Simulation summary

Compound  Symmetry  Case  Method  Remark  Result
hydroxylated anatase TiO₂(001) with 4.7 terminal OH/nm²  -  reaction O-Ti(OiPr)3* + H2O → O-Ti(OH)(OiPr)2* + iPrOH (co-reactant's ligand exchange; following O-H* + Ti(OiPr)4 → O-Ti(OiPr)3* + iPrOH; the grafted Ti is bonded to one O and one OH of the surface), surface cell area 1.28 nm²  ωB97M-V//r²SCAN+rVV10  not checked against measurements  adsorption energy before reaction (negative if bound) -0.57 eV; reaction energy (from the separated reactants to the separated products, at the best site found) -0.06 eV
the reaction CNH2* → CNH* + H* on Ir(111)  -  -  RPBE//rev-vdW-DF2  not checked against measurements  reaction energy (each species adsorbed separately) 0.36 eV
slab model of the antipolar orthorhombic Pbca Hf₀.₅Zr₀.₅O₂ (211) surface (free-standing, 2 cation layers)  -  clean slab, Hf and Zr on alternating planes, indexed to a 10.0 × 5.2 × 5.1 Å bulk cell  one-shot HSE06 on r²SCAN+rVV10 orbitals and geometries  not checked against measurements  energy of the crystal that it was cut from relative to the bulk monoclinic (P21/c) phase 54.8 meV per cation
monoclinic hafnium(IV) oxide  P2₁/c  (F_O–Hᵢ) defect complex, charge -1, spin 1/2, on the O site with 3 Hf at a mean 2.08 Å, about C1 symmetry, nucleus: O with 3 Hf at 2.01 to 2.11 Å, 3.53 Å from the atom with the most spin  DD-PBE0 on HSE06 geometries  this charge is never the stable one  isotropic ¹⁷O hyperfine coupling a -6.62 MHz; axial ¹⁷O hyperfine coupling b (A∥ = a + 2b) -3.65 MHz; quadrupole coupling eQVzz/h of ¹⁷O 1.07 MHz; net spin on the atom (in its Voronoi cell) 0.059 electrons
gas-phase reaction BH2Br → BH2 + Br  -  -  PBE0-D3(BJ)  not checked against measurements  bond dissociation enthalpy at 298 K 442.6 kJ/mol; reaction entropy at 298 K and 1 bar 123 J/(mol K)
the gas-phase oxidative addition MoCp(CO)(NO) + H2O → MoHCp(OH)(CO)(NO)  -  -  ωB97M-V//ωB97X-D3(BJ) (ωB97X-V for some structures)  this method missed its lab check on transition metals' reaction enthalpies  reaction enthalpy at 298 K -73.8 kJ/mol; Gibbs energy of reaction at 100 °C and 1 bar -17.4 kJ/mol; Gibbs energy of reaction at 200 °C and 1 bar -2.2 kJ/mol; Gibbs energy of reaction at 300 °C and 1 bar 12.7 kJ/mol; Gibbs energy of reaction at 400 °C and 1 bar 27.5 kJ/mol
4H-carborundum  -  Fᵢ, 4H polytype, -1 charge state, defect concentration 1×10²⁰ cm⁻³, free-carrier scattering neglected, RTA at 300 K  HSE06 (partly with r²SCAN force constants) + T-matrix and Boltzmann transport  the same calculation in r2SCAN missed its lab check on dopants that give free carriers; the defect's scattering is probably a little low; from a small supercell, whose images affect the defect strongly  phonon frequency (below which 50% of the heat is carried) 4.1 THz; phonon mean free path (below which 50% of the heat is carried) 960 nm
*Al(C₂H₅)₃Cl → *Al(C₂H₅)₃ + *Cl on Al₃Ta(110) (Al-terminated)  -  -  harmonic transition-state theory on optB88-vdW//rev-vdW-DF2  the same calculation in rev-vdW-DF2 missed its lab check on barriers; the barrier may be too low, as DFT didn't follow the whole path  log10 of the forward rate constant in s⁻¹ (200 °C) 8.2; log10 of the forward rate constant in s⁻¹ (300 °C) 9.1; log10 of the forward rate constant in s⁻¹ (400 °C) 9.8; log10 of the backward rate constant in s⁻¹ (300 °C, per site at unit coverages) 9.2
amorphous indium gallium zinc oxide with an atomic ratio of In:Ga:Zn = 1:1:2  -  Ga atom (bonded to 4 O; 3.32 Å from the defect) at interstitial H (charge +1; as a hydroxyl; nearest metals In at 2.5 Å, Zn at 2.5 Å, Zn at 2.5 Å, Ga at 2.9 Å and In at 3.2 Å)  HSE06 on r²SCAN geometries  such values missed their lab check; a learned potential made the glass; the sign means little, as η is near 1  quadrupole coupling C_Q of ⁷¹Ga 14.0 MHz
adlayer of MeCp on Hf/N-terminated HfN(100)  -  1.54 nm² surface supercell  rev-vdW-DF2  not checked against measurements  mean formation energy per adsorbate (0.6 per nm², against CH4(g) and H2(g)) 4.51 eV; mean formation energy per adsorbate (1.3 per nm², against CH4(g) and H2(g)) 4.57 eV; mean formation energy per adsorbate (1.9 per nm², against CH4(g) and H2(g)) 4.55 eV; mean formation energy per adsorbate (2.6 per nm², against CH4(g) and H2(g)) 4.59 eV; mean formation energy per adsorbate (3.2 per nm², against CH4(g) and H2(g)) 4.96 eV
CaAl₄  I4/mmm  Caᵢ  r²SCAN + transition-state theory with r²SCAN vibrations  this method missed its lab check on diffusion in compounds; a lower path may exist  log10 of the defect's own diffusion coefficient in cm²/s at 300 °C (along c) -12.5
reaction Ru(C2H5)Cp(CO)2(g) + 16 N2O(g) → Ru(s) + 9 CO2(g) + 5 H2(g) + 16 N2(g)  -  -  r²SCAN+rVV10//rev-vdW-DF2  this method missed its lab check, putting depositions too far uphill  electronic reaction energy -37.98 eV; reaction free energy with each gas at 1 bar (200 °C) -48.02 eV; reaction free energy with each gas at 1 bar (300 °C) -49.78 eV; reaction free energy with each gas at 1 bar (400 °C) -51.59 eV